Crystal & System & Functional & Remark & GSF energy [mJ/m²] \\
\hline
midpoint of the 1/6[11-2](111) slip path in a random fcc Ag$_{0.917}$Mg$_{0.083}$ alloy & in the absence of segregation & PBEsol on r²SCAN geometries & not checked against measurements & 113 \\
0.5 point of the 1/3[1-100] slip path on (0001) in random hcp Ru$_{0.917}$Al$_{0.083}$ & in the absence of segregation & RPBE on r²SCAN geometries & not checked against measurements & 721 \\
the midpoint of the slip by 1/6[11-2] on (111) in a random fcc Ir0.75Pt0.25 alloy & without segregation & r2SCAN & not checked against measurements & 542 \\
random substitutional bcc Mo$_{0.5}$Ta$_{0.5}$ alloy at the midpoint of the (110) GSFE curve for slip vector 1/2[1-11] & in the absence of segregation & r2SCAN & not checked against measurements & 1314 \\